First-principles data

DFT (r2SCAN) predicts that the (10-10) surface plane of LaVN₂ (space group P3₁21, #152) (6.4 Å thick film) (remark: doubtful: it includes the strain energy of another functional's geometry) has a surface formation energy of 1.49 J m-2.
DFT (PBEsol) gives the (010) surface plane of Tl₂Cu₂ZrS₄ (space group C2/m, #12) (7.4 Å thick film) a surface formation energy of 0.50 J m-2.
DFT (PBEsol) predicts that the (010) surface plane of BaTa₂O₆ (space group C2/m, #12) (7.8 Å thick film) has a surface formation energy of 0.75 J m-2.
DFT (r2SCAN) gives the (11-20) surface plane of BaRhCu₂ (space group R3m, #160) (6.4 Å thick film) a surface formation energy of 1.03 J m-2.